Calculated properties

Calculations on a Pt_C center in diamond (carbon) (charge +2, atom: C with 3 C at 1.50 to 1.51 Å and 1 Pt at 1.85 Å, 1.9 Å from the defect) with PBEsol ΔSCF on r²SCAN geometries (remark: such values missed their lab check; one k-point can split like atoms by about 0.3 eV; less sure, as charge may have moved towards the hole) yield a C 1s binding energy shift with respect to the pristine bulk of 1.69 eV.
With B3LYP-D4/C-PCM, we obtain for the second intermediate in the aqueous cleavage of the Si-Ge bond of Si(OH)3-GeH3 (a cluster model of SiGe) by water (helped by H3PO4) (3 further explicit waters, etchant at 1 mol/L, associative path; at this point: with the bond broken and a new group on the center) a Si–Ge distance to the leaving group of 4.154 angstrom.
Calculations on an In atom (bonded to 6 O; 3.76 Å from the defect) at an O vacancy (charge +2; the missing O was bonded to 1 In and 2 Ga; nearest metals Ga at 2.1 Å, In at 2.2 Å, Ga at 2.6 Å, Ga at 2.8 Å and In at 3.6 Å) in a-InGaO (In:Ga = 2:1) with r2SCAN (remark: not checked against measurements; a learned potential made the glass; includes a lasting rearrangement of the glass; without the cell's charged background, about 0.2 eV higher per unit of positive charge; with the core hole its sign may differ) yield an initial-state chemical shift of the In 1s binding energy from its mean in the defect-free film of -0.21 eV and an initial-state chemical shift of the In 1s XPS binding energy from the same atom's defect-free value of -0.15 eV.
Calculations on the elementary step N2O* ⟶ N2* + O* on a Ru(0001) surface precovered with trimethylenemethane, C(CH2)3, at 2.9 nm⁻² (1.02 nm² cell, tmm: trimethylenemethane) with optB88-vdW//rev-vdW-DF2 (remark: not checked against measurements) yield a reaction energy for separately adsorbed reactants and products of -2.59 eV.
Calculations on a surface Mo atom (bonded to 10 Mo, and to O of the adsorbate; 0.1 Å above the adsorbate-free surface's top heavy atom) beside intact adsorbed SiMe3(OH) on bare Mo(110) surface (adsorbed at a surface density of 0.89 × 10¹⁴ per cm²) with RPBE ΔSCF on r²SCAN+rVV10 geometries (remark: its lab check passed, but had no case like this) yield a Mo 3d5/2 binding energy (referenced to the Fermi level, calibrated to one measured line) of 227.89 eV and a Mo 3d5/2 binding energy shift relative to the substrate peak of -0.01 eV.
Calculations on a shorted capacitor of polar (Pca21) HfO2 (001) between Ti-ended TiN(111) electrodes (8 cation planes thick, rock-salt TiN strained to fit the film, abrupt single-domain model, polarization counted from cubic fluorite, with 1/2 O added for each outermost cation at its top interface, polarized toward the top interface) with TASK on r²SCAN+rVV10 geometries (remark: the same calculation in HSE06 missed its lab check) yield an electron Schottky barrier height with polarization pointing away from the interface of 1.45 eV, an electron Schottky barrier height with polarization pointing toward the interface of 1.14 eV, a hole Schottky barrier height with polarization pointing away from the interface of 4.38 eV and a p-type SBH (polarization into the interface) of 4.69 eV.
Calculations on the Si_C-F_C complex in 4H-silicon carbide (space group P6_3mc) (4H polytype, charge 0, C1 symmetry, atom: the defect's F, with 1 Si as neighbours) with r2SCAN yield an Einstein frequency along the stiffest axis (all other atoms fixed) of 606 cm^-1, an Einstein wavenumber along the intermediate principal axis (all other atoms fixed) of 262 cm^-1 and a ν̃_E (softest axis, all other atoms fixed) of 205 cm^-1.
Calculations on ZrN (zirconium nitride) (space group Fm-3m) (relaxed [111] tensile loading at a fixed hydrostatic pressure of 4 GPa, with the pressurized crystal as the stress and strain reference) with r2SCAN (remark: past the first instability in r2SCAN) yield a min. phonon freq. (22.5% tensile strain, small-supercell q-points, excl. Γ acoustic modes, imaginary if < 0) of -3.91 THz, a min. phonon freq. (25% tensile strain, small-supercell q-points, excl. Γ acoustic modes, imaginary if < 0) of -5.85 THz and a min. phonon freq. (37.5% tensile strain, small-supercell q-points, excl. Γ acoustic modes, imaginary if < 0) of -11.47 THz.
With ωB97M-V/C-PCM//B3LYP-D4, we obtain for the aqueous cleavage of the Ge-Ge bond of Ge(GeH3)(OH)2-GeH3 (a cluster model of germanium) by OH⁻ (no further explicit waters, etchant at 1 mol/L, associative path) (remark: this method missed its lab check; with so few waters the barrier may be far off; ωB97M-V's barriers for Ge and SiGe are far above those from measured etch rates) a free energy of activation ΔG_act (25 °C, max. rise from reactants or any prior minimum) of 40.2 kJ mol⁻¹ and a per-bond log10 TST rate (rate in s⁻¹) for 1 M etchant at T = 25 °C of 5.8.
Calculations on the Ti_Mg-B_Mg complex in B1 magnesium oxide (charge +3, Cs symmetry, local vibrational mode: the 3rd highest of 4, mostly of atoms other than the defect's B) with r2SCAN (remark: its lab check passed, but had no case like this) yield a Δω_harm (¹¹B→¹⁰B at defect B) of 2.4 cm^-1.
With HSE06, we obtain for a Br_Sb center in zinc-blende gallium antimonide (space group F-43m) (remark: an unsure finite-size correction; spin-orbit coupling matters here, and is left out) a (2+/1+) double donor level above the valence band of 0.57 eV and a (2+/1+) double donor level below the conduction band of 0.31 eV.
With rev-vdW-DF2, we obtain for the band of the antisymmetric C-H stretch of CH3 bonded to O (4 modes per cell) at the reacting site after the step O-H* + SiPh(OMe)3 → O-SiPh(OMe)2* + MeOH on surface-hydroxylated α-Al2O3(0001) with bridge-bonded OH at an areal density of 15.3 nm⁻² (simulation cell of 1.4 nm²) (remark: not checked against measurements; the product may have lower forms) an infrared intensity per cell for polarization perpendicular to the surface of 14 km/mol.
Calculations on the Si_As-Ga_As complex in zinc-blende gallium arsenide (charge +1, spin 1, about Cs symmetry, nucleus: Si with 4 Ga at 2.36 to 2.45 Å, part of the defect, 4.05 Å from the atom with the most spin) with HSE06 (remark: the ground state is unsure; the isotropic part lacks core polarization) yield a smallest-magnitude principal value of the ²⁹Si hyperfine tensor of -0.34 MHz, a ²⁹Si A-tensor principal component of second-largest magnitude of -1.44 MHz and a largest-magnitude principal value of the ²⁹Si hyperfine tensor of 1.55 MHz.
Calculations on Au impurity in RuSi (ruthenium monosilicide) (space group Pm-3m) (chemical potentials bounded by the elemental phases or spontaneous vacancy formation, competing compounds not considered) with r2SCAN (remark: this method missed its lab check; may not be converged with the cell's size; this route is in doubt) yield an equilibrium activation energy for diffusion by the Ru vacancy mechanism, relative to its most stable site (Ru-rich limit) of 4.86 eV, an equilibrium activation energy Q for diffusion via Si vacancies in the Ru-rich limit, measured from its lowest-energy site of 2.38 eV, an equilibrium activation energy Q for diffusion via Ru vacancies in the Si-rich limit, measured from its lowest-energy site of 4.05 eV and an equilibrium activation energy for diffusion by the Si vacancy mechanism, relative to its most stable site (Si-rich limit) of 2.66 eV.
With HSE06, we obtain for F on O's site in amorphous Ga-Zn oxide (Ga:Zn = 2:1) (at an O site originally bonded to Ga at 1.85 Å, Ga at 2.03 Å, Zn at 2.12 Å, Zn at 2.15 Å) (remark: a learned potential made the glass; not checked against measurements; one site in one model) a Fermi level, counted upwards from the conduction band minimum, at which the ion takes two electrons and parts into a neutral O vacancy and a distant ion (charge +1) of 0.37 eV.
Calculations on tetragonal (P42/nmc) Hf0.5Zr0.5O2 with uncompensated O vacancies on 3.12% of the O sites (Hf16Zr16O62 SQS supercell, one configuration, matched to the polar phase's (001) plane at -2% biaxial strain, own lowest-energy orientation) with HSE06 on r²SCAN+rVV10 geometries (remark: not checked against measurements) yield an energy of the highest filled state with respect to the polar Pca2_1 film's, with the anions as the alignment reference of 0.50 eV and an E_CBM − E_CBM(polar Pca21 film), aligned at the anions of 0.01 eV.
Calculations on a Mn_B center in BN (boron nitride) (space group F-43m) (charge +2, spin 1, about Td symmetry, nucleus: B with 4 N at 1.54 to 1.58 Å, 2.63 Å from the atom with the most spin, mean of 12 alike) with PBEsol on HSE06 geometries yield an isotropic component of the boron-11 hyperfine interaction of 6.53 MHz, a ¹¹B anisotropic hyperfine constant b (A∥ = a + 2b) of 1.74 MHz, a C_Q(¹¹B) of 0.88 MHz and a spin-up minus spin-down electron count in the atom's Voronoi cell of 0.014 electrons.
Calculations on the etch step Br2(g) → Br (on a further Br) + Br (on the site's neighbour Br and a further Br), with none of the surface's bonds parted (the first reaction of Br2 near the Ge-Ge back bond of (*Ge)3GeBr) on Ge(111) with a single bromine atom chemisorbed on each first-layer germanium atom (in-plane cell area of 1.25 nm²) with HSE06-D3(BJ)//r²SCAN+rVV10 (remark: not checked against measurements) yield an E_ads of the reactant (negative if bound) of -0.25 eV and a product energy relative to the separated reactants of 1.75 eV.
Calculations on polar orthorhombic (Pca21) HfO2 with Lu on 6.25% of the cation sites and compensating vacancies on 1.56% of the O sites (-2% biaxially strained (001) film, disorder represented by a single Hf30Lu2O63 SQS, concerted polarization flip along the tetragonal pathway) with r2SCAN (remark: not checked against measurements) yield a ferroelectric switching energy barrier of 65.0 meV per formula unit, a reaction energy of polarization switching, E_final − E_initial, without dopant rearrangement of 13.4 meV per formula unit and a P_s = ΔP/2 along the c axis of 53.9 μC/cm2.
With harmonic transition-state theory on r²SCAN+rVV10//rev-vdW-DF2, we obtain for HI(ads) → H(ads) + I(ads) on NiSi2(111) (Si termination) with 6.9 I nm⁻² preadsorbed (A = 1.15 nm²) (remark: the same calculation in rev-vdW-DF2 missed its lab check on clean surfaces' barriers; any barrier to entering the layer is left out) a log10 of the reactive sticking coefficient at 300 °C, neglecting site blocking by the layer of -3.5.
Calculations on an O atom (bonded to 2 In, 1 Ga and 1 Zn; 3.81 Å from the defect) at interstitial H (charge -1; as a hydroxyl; nearest metals Ga at 2.4 Å, In at 2.5 Å, In at 2.6 Å, Ga at 2.9 Å and In at 3.1 Å) in amorphous In-Ga-Zn oxide (In:Ga:Zn = 3:1:1) with r2SCAN (remark: such values missed their lab check; a learned potential made the glass; it may ionize in a larger cell; metals trap two of the electrons, and in HSE06 such forms are almost never as stable as charge +1; includes a lasting rearrangement of the glass) yield an electric quadrupole coupling constant C_Q of the O-17 nucleus of -2.12 MHz and an asymmetry η_Q of the quadrupole coupling tensor of 0.59.
Calculations on the etch step *GaCl + HCl(g) → *GaCl-Cl + H (on 1 As), where Cl is shared with In (HCl splitting its H-Cl bond; once the site has reacted with 1 HCl) on In0.5Ga0.5As(110) (clean surface) (in-plane cell area of 1.46 nm²) with HSE06-D3(BJ)//r²SCAN+rVV10 (remark: not checked against measurements; the alloy is an ordered stand-in) yield an E_ads of the reactant (negative if bound) of -0.79 eV and a product energy relative to the separated reactants of -0.38 eV.
With RPBE on rescaled r²SCAN geometries, we obtain for a self-supporting film (orientation (110), thickness 0.64 nm) of intermetallic OsAl (space group Pm-3m) (conduction along [001] at 300 K, 3 atomic planes thick) (remark: not checked against measurements) a G_ball/W (ΔE_F = -0.2 eV) of 8.85 G₀/nm, a G_ball/W (ΔE_F = -0.1 eV) of 8.62 G₀/nm, a G_ball/W (ΔE_F = +0.1 eV) of 9.46 G₀/nm and a G_ball/W (ΔE_F = +0.2 eV) of 8.00 G₀/nm.
With RPBE on r²SCAN geometries, we obtain for Nb migration by the vacancy mechanism in NiAl (space group Pm-3m) (on Ni's site, paired with a vacancy of Ni, rich limits set by the pure elements or spontaneous vacancies, ignoring other compounds) (remark: the same calculation in r2SCAN missed its lab check; an upper bound; diffusion in real samples may be far faster) a diffusion activation energy at the equilibrium vacancy concentration under Ni-rich conditions of 3.30 eV and a diffusion activation energy at the equilibrium vacancy concentration under Al-rich conditions of 2.26 eV.